Nb7MoCo8Sn8 (space group F-43m)
functional: DFT (r2SCAN)
formation energy: -0.2 eV/atom